Calculated properties

1. Co₂Fe₃ (C2/m, No. 12), +1.2% (001) biaxial strain: r2SCAN meta-GGA lowest zone-centre optic mode frequency (negative when imaginary) 165.7 cm-1
2. LiCdPTe₄ (I4̄, No. 82), -1.6% axial strain in the [110] direction: PET-OMat-S (machine-learned potential) lowest zone-centre optic mode frequency (negative when imaginary) 14.73 cm-1
3. CsInCdBr₆ (P312, No. 149): DFT (PBEsol) lowest zone-centre optic mode frequency (negative when imaginary) 32.47 cm-1, average electronic part of the relative permittivity 3.234, mean long-wavelength refractive index 1.798
4. SrPtZnAl₂ (I4mm, No. 107): SevenNet-l3i5 (machine-learned potential) lowest zone-centre optic mode frequency (negative when imaginary) 67.60 cm-1